{"compound": "PbAgSm", "space_group": "P6_3mc, hexagonal", "method": "v2-sregTM", "magnetic moment [μB/atom]": 1.89}
{"compound": "NiLi4", "space_group": "I4/mmm, tetragonal", "method": "PBEsol", "heat of formation [eV atom⁻¹]": 0.08}
{"compound": "Cr4WMo", "space_group": "F-43m, cubic", "system": "1 + 1 superlattice", "method": "r2SCAN", "ρ [g cm⁻³]": 10.51, "average nearest-neighbor distance [Å]": 2.524, "lattice constant a [Å]": 6.756, "average bond length from W to its 16 closest atoms [Å]": 2.832, "average bond length from Mo to its 16 closest atoms [Å]": 2.832}
{"compound": "Ga4Au2ReFe", "space_group": "Pmm2, orthorhombic", "system": "1 + 1 superlattice", "method": "PBEsol", "heat of formation [eV atom⁻¹]": -0.02}
{"compound": "SnCdCuAgSe2S2", "space_group": "C2, monoclinic", "system": "1 + 1 superlattice", "method": "PBEsol+D3(BJ)", "computed band-gap energy [eV]": 0.00}
{"compound": "Ni6VTa", "space_group": "P2_1/m, monoclinic", "system": "2 + 2 superlattice", "method": "r2SCAN", "average bond length from Ta to its 12 closest atoms [Å]": 2.560, "average bond length from V to its 12 closest atoms [Å]": 2.519}
{"compound": "Ga2ZnV", "space_group": "I-4m2, tetragonal", "method": "HSE06", "remark": "doubtful: it includes the strain energy of another functional's geometry", "heat of formation [eV atom⁻¹]": -0.14}
{"compound": "Ni3Co2Fe3Mo2", "space_group": "Pc, monoclinic", "system": "2 + 2 superlattice", "method": "PBEsol", "average DOS within approximately ±0.4 eV of the Fermi level [states/eV per atom]": 1.193, "DOS spin polarization near EF [%]": -17.23, "maximum local spin moment [μB]": 2.027}